magnesium scandium aluminum oxide MgScAlO4 [P2/m, #10], element: O
functional: DFT-r2SCAN
formation energy of a surface O vacancy: 6.54 eV

copper tantalum oxide CuTaO3 [C2/m, #12]
functional: DFT-r2SCAN
formation energy of a surface O vacancy: 5.14 eV

thallium zirconium oxide Tl2ZrO3 [P2_1/m, #11], element: O
functional: r2SCAN+rVV10
formation energy of a surface O vacancy: 4.57 eV

manganese aluminate spinel
functional: r2SCAN+U
formation energy of a surface O vacancy: 6.38 eV

Mn2O4B [P2_1/c, #14], element: O, face: (0 1 0)
functional: r2SCAN+U
formation energy of a surface O vacancy: 1.98 eV

lanthanum magnesium molybdenum oxide La4MgMo2O12 [P-1, #2]
functional: r2SCAN+U
formation energy of a surface O vacancy: 3.78 eV

orthorhombic CaVO3 [Pnma], element: O, face: (0 1 0)
functional: r2SCAN+U
formation energy of a surface O vacancy: 4.39 eV

Bi2Mn13Al4Ge2O28 [C2/m]
functional: r2SCAN+U
formation energy of a surface O vacancy: 4.30 eV

strontium vanadium oxide SrV3O7 [Pmmn, #59]
functional: r2SCAN+U
formation energy of a surface O vacancy: 5.16 eV

TiNiTeO6 [P4_2nm, #102], element: O
functional: r2SCAN+U
formation energy of a surface O vacancy: 1.07 eV